{"compound": "initially clean rutile SnO2(110) slab after H adsorption to 9.3 H per nm²", "system": "1.29 nm² cell", "method": "r²SCAN+rVV10", "remark": "a rebuilt layer, which a real surface needn't reach; from a provisional projection; sensitive to the slab's thickness", "mean ICOHP of the intact back bonds to Sn before the modification (surface O bonded to 1 H of the added atoms) [eV]": -5.49, "mean ICOHP of the intact back bonds to Sn after the modification (surface O bonded to 1 H of the added atoms) [eV]": -3.94}